Computed values

orthorhombic Al$_3$Ga$_2$P$_4$As (space group Imm2, #44), As$_\text{Al}^{0}$ center (site 2 of 3), 30-atom supercell
functional: DFT (PBEsol)
remark: doubtful
computed energy separation between the highest filled and lowest empty states: 0.299 eV

AgAlS2 (space group P3m1), Ge substituting for Al, 25% Ge
functional: DFT (PBEsol)
computed energy separation between the highest filled and lowest empty states: 0.000 eV